Simulation summary

[Ga(H$_{2}$O)$_{6}$]³⁺(aq) + C$_{5}$H$_{10}$NO$_{2}$S⁻(aq) ⇌ [Ga(C$_{5}$H$_{10}$NO$_{2}$S)(H$_{2}$O)$_{4}$]²⁺(aq) + 2 H$_{2}$O, ligand, in any protonation state: L-methioninate by ωB97M-V/SMD//B3LYP-D4 with 12 explicit outer waters (remark: this method missed its lab check; the method's mean absolute error on like measurements is 2.5 log units) → log10 of the binding constant at 25 °C 9.0, standard Gibbs energy of reaction at 25 °C -51.5 kJ/mol
reaction [Au(C$_{2}$H$_{3}$O$_{2}$)(H$_{2}$O)] + C$_{2}$H$_{3}$O$_{2}$⁻ ⇌ [Au(C$_{2}$H$_{3}$O$_{2}$)$_{2}$]⁻ + H$_{2}$O in aqueous solution, ligand, in any protonation state: acetate by PBE0-D3(BJ)/SMD//B3LYP-D4 with no outer waters (remark: the same calculation in ωB97M-V/SMD missed its lab check; the method's mean absolute error on like measurements is 10.0 log units) → log10 of the binding constant at 25 °C 7.8
[Ce(H$_{2}$PO$_{4}$)(H$_{2}$O)$_{8}$]³⁺ + H$_{2}$PO$_{4}$⁻ ⇌ [Ce(H$_{2}$PO$_{4}$)$_{2}$(H$_{2}$O)$_{7}$]²⁺ + H$_{2}$O in water, ligand, in any protonation state: phosphate by LC-ωPBE-D3(BJ)/SMD//B3LYP-D4 with no outer waters (remark: the same calculation in ωB97M-V/SMD missed its lab check; the method's mean absolute error on like measurements is 10.4 log units) → log10 of the binding constant at 25 °C 13.7
binding of C$_{10}$H$_{12}$N$_{2}$O$_{8}$⁴⁻ to [Sr(H$_{2}$O)$_{9}$]²⁺ in water to give [Sr(C$_{10}$H$_{12}$N$_{2}$O$_{8}$)(H$_{2}$O)$_{3}$]²⁻ and 6 H$_{2}$O, ligand, in any protonation state: ethylenediaminetetraacetate by ωB97M-V/SMD//B3LYP-D4 with 12 explicit outer waters (remark: this method missed its lab check; the method's mean absolute error on like measurements is 2.5 log units) → log10 of the binding constant at 25 °C 20.6, standard Gibbs energy of reaction at 25 °C -117.4 kJ/mol
aqueous-phase reaction [Hg(C$_{3}$H$_{4}$N$_{2}$)(H$_{2}$O)$_{5}$]²⁺ + C$_{3}$H$_{4}$N$_{2}$ → [Hg(C$_{3}$H$_{4}$N$_{2}$)$_{2}$(H$_{2}$O)$_{2}$]²⁺ + 3 H$_{2}$O, ligand, in any protonation state: pyrazole by DLPNO-CCSD(T)/CBS//B3LYP-D4 plus ωB97M-V/SMD solvation with no outer waters (remark: the same calculation in ωB97M-V/SMD missed its lab check; the method's mean absolute error on like measurements is 9.5 log units) → log10 of the binding constant at 25 °C 11.4
substitution of H₂O in [Pd(H₂O)₄]²⁺ by I⁻ to give [PdI(H₂O)₃]⁺ in water by ωB97M-V/SMD//B3LYP-D4 with no outer waters (remark: this method missed its lab check; the method's mean absolute error on like measurements is 9.3 log units) → log10 of the binding constant at 25 °C 14.3, standard Gibbs energy of reaction at 25 °C -81.4 kJ/mol
aqueous-phase reaction [Zn(H$_{2}$O)$_{6}$]²⁺ + C$_{6}$H$_{15}$NO$_{3}$ → [Zn(C$_{6}$H$_{15}$NO$_{3}$)(H$_{2}$O)$_{2}$]²⁺ + 4 H$_{2}$O, ligand, in any protonation state: triethanolamine by LC-ωPBE-D3(BJ)/SMD//B3LYP-D4 with no outer waters (remark: the same calculation in ωB97M-V/SMD missed its lab check; the method's mean absolute error on like measurements is 10.4 log units) → log10 of the binding constant at 25 °C 12.3
the aqueous equilibrium [Ce(H2O)8]³⁺ + C4H4O5²⁻ ⇌ [Ce(C4H4O5)(H2O)6]⁺ + 2 H2O, ligand, in any protonation state: L-malate by PBE0-D3(BJ)/SMD//B3LYP-D4 with 12 explicit outer waters (remark: the same calculation in ωB97M-V/SMD missed its lab check; the method's mean absolute error on like measurements is 3.3 log units) → log10 of the binding constant at 25 °C 9.6
the aqueous equilibrium [Co(H2O)6]³⁺ + C3H4N2 ⇌ [Co(C3H4N2)(H2O)5]³⁺ + H2O, ligand, in any protonation state: imidazole by ωB97M-V/SMD//B3LYP-D4 with 12 explicit outer waters plus a DLPNO-CCSD(T) correction found without them (remark: the same calculation in ωB97M-V/SMD missed its lab check; the method's mean absolute error on like measurements is 2.3 log units; a species may have a lower form) → log10 of the binding constant at 25 °C 12.5
reaction [Co(H$_{2}$PO$_{4}$)$_{2}$(H$_{2}$O)$_{4}$] + H$_{2}$PO$_{4}$⁻ ⇌ [Co(H$_{2}$PO$_{4}$)$_{3}$(H$_{2}$O)$_{3}$]⁻ + H$_{2}$O in aqueous solution, ligand, in any protonation state: phosphate by ωB97M-V/SMD//B3LYP-D4 with no outer waters (remark: this method missed its lab check; the method's mean absolute error on like measurements is 9.3 log units) → log10 of the binding constant at 25 °C 4.2, standard Gibbs energy of reaction at 25 °C -23.8 kJ/mol
[Ce(H$_{2}$O)$_{8}$]³⁺ + C$_{3}$H$_{5}$O$_{3}$⁻ ⇌ [Ce(C$_{3}$H$_{5}$O$_{3}$)(H$_{2}$O)$_{7}$]²⁺ + H$_{2}$O in water, ligand, in any protonation state: L-lactate by LC-ωPBE-D3(BJ)/SMD//B3LYP-D4 with no outer waters (remark: the same calculation in ωB97M-V/SMD missed its lab check; the method's mean absolute error on like measurements is 10.4 log units) → log10 of the binding constant at 25 °C 6.3
the aqueous equilibrium [Ce(H2O)8]³⁺ + C4H5NO4²⁻ ⇌ [Ce(C4H5NO4)(H2O)6]⁺ + 2 H2O, ligand, in any protonation state: L-aspartate by LC-ωPBE-D3(BJ)/SMD//B3LYP-D4 with no outer waters (remark: the same calculation in ωB97M-V/SMD missed its lab check; the method's mean absolute error on like measurements is 10.4 log units) → log10 of the binding constant at 25 °C 17.4
the aqueous equilibrium [V(H2O)6]³⁺ + C2H4NO2⁻ ⇌ [V(C2H5NO2)(OH)(H2O)4]²⁺ + H2O, ligand, in any protonation state: glycinate by r2SCAN-D4/SMD//B3LYP-D4 with 12 explicit outer waters (remark: the same calculation in ωB97M-V/SMD missed its lab check; the method's mean absolute error on like measurements is 2.9 log units) → log10 of the binding constant at 25 °C 9.7
the aqueous equilibrium [Ti(H2O)6]³⁺ + C4H4O6²⁻ ⇌ [Ti(C4H4O6)(H2O)4]⁺ + 2 H2O, ligand, in any protonation state: L-tartrate by ωB97M-V/C-PCM//B3LYP-D4 with no outer waters (remark: the same calculation in ωB97M-V/SMD missed its lab check) → log10 of the binding constant at 25 °C 32.4
aqueous equilibrium [Ce(H$_{2}$O)$_{8}$]³⁺ + C$_{2}$H$_{4}$O$_{7}$P$_{2}$⁴⁻ ⇌ [Ce(C$_{2}$H$_{4}$O$_{7}$P$_{2}$)(H$_{2}$O)$_{4}$]⁻ + 4 H$_{2}$O, ligand, in any protonation state: 1-hydroxyethane-1,1-diphosphonate by r2SCAN-D4/SMD//B3LYP-D4 with no outer waters (remark: the same calculation in ωB97M-V/SMD missed its lab check; the method's mean absolute error on like measurements is 10.1 log units; Ce's f orbital was held fixed, which can move it by several kJ/mol) → log10 of the binding constant at 25 °C 33.3
ligand substitution [Bi(C$_{2}$H$_{5}$NO$_{2}$)(OH)(H$_{2}$O)$_{3}$]²⁺ + C$_{2}$H$_{4}$NO$_{2}$⁻ ⇄ [Bi(C$_{2}$H$_{4}$NO$_{2}$)$_{2}$(H$_{2}$O)$_{3}$]⁺ + H$_{2}$O in aqueous medium, ligand, in any protonation state: glycinate by r2SCAN-D4/SMD//B3LYP-D4 with no outer waters (remark: the same calculation in ωB97M-V/SMD missed its lab check; the method's mean absolute error on like measurements is 10.1 log units) → log10 of the binding constant at 25 °C 12.9
[Ga(NH$_{2}$OH)$_{2}$(H$_{2}$O)$_{4}$]^3+ + NH$_{2}$OH <=> [Ga(NH$_{2}$OH)$_{3}$(H$_{2}$O)$_{3}$]^3+ + H$_{2}$O (aqueous), ligand, in any protonation state: hydroxylamine by ωB97M-V/SMD//B3LYP-D4 with 12 explicit outer waters (remark: this method missed its lab check; the method's mean absolute error on like measurements is 2.5 log units) → log10 of the binding constant at 25 °C 0.5, standard Gibbs energy of reaction at 25 °C -2.7 kJ/mol
complex-formation equilibrium Sc(C$_{6}$H$_{4}$O$_{2}$)(H$_{2}$O)$_{4}$⁺ + C$_{6}$H$_{4}$O$_{2}$²⁻ = Sc(C$_{6}$H$_{4}$O$_{2}$)$_{2}$(H$_{2}$O)$_{2}$⁻ + 2 H$_{2}$O in aqueous medium, ligand, in any protonation state: catecholate by PBE0-D3(BJ)/SMD//B3LYP-D4 with no outer waters (remark: the same calculation in ωB97M-V/SMD missed its lab check; the method's mean absolute error on like measurements is 10.0 log units) → log10 of the binding constant at 25 °C 26.9
[Bi(C$_{2}$H$_{3}$N$_{3}$)(H$_{2}$O)$_{7}$]^3+ + C$_{2}$H$_{3}$N$_{3}$ <=> [Bi(C$_{2}$H$_{3}$N$_{3}$)$_{2}$(H$_{2}$O)$_{6}$]^3+ + H$_{2}$O (aqueous), ligand, in any protonation state: 1,2,4-triazole by r2SCAN-D4/SMD//B3LYP-D4 with no outer waters (remark: the same calculation in ωB97M-V/SMD missed its lab check; the method's mean absolute error on like measurements is 10.1 log units) → log10 of the binding constant at 25 °C -0.2
[Bi(C$_{3}$H$_{4}$N$_{2}$)(H$_{2}$O)$_{7}$]^3+ + C$_{3}$H$_{4}$N$_{2}$ <=> [Bi(C$_{3}$H$_{4}$N$_{2}$)$_{2}$(H$_{2}$O)$_{6}$]^3+ + H$_{2}$O (aqueous), ligand, in any protonation state: imidazole by r2SCAN-D4/SMD//B3LYP-D4 with 12 explicit outer waters (remark: the same calculation in ωB97M-V/SMD missed its lab check; the method's mean absolute error on like measurements is 2.9 log units) → log10 of the binding constant at 25 °C 1.6
the aqueous equilibrium [Co(C2H8N2)(H2O)4]³⁺ + C2H8N2 ⇌ [Co(C2H8N2)2(H2O)2]³⁺ + 2 H2O, ligand, in any protonation state: ethylenediamine by ωB97M-V/C-PCM//B3LYP-D4 with no outer waters (remark: the same calculation in ωB97M-V/SMD missed its lab check) → log10 of the binding constant at 25 °C 28.8